{"formula": "ScRhZn3Cd", "sg": "R3m", "xc": "RPA@r2SCAN", "remark": "doubtful: the cell and its end members may not have kept one structure", "energy of mixing from ScRhZn4 and ScRhCd4 in the F-43m structure [meV/atom]": 34.07}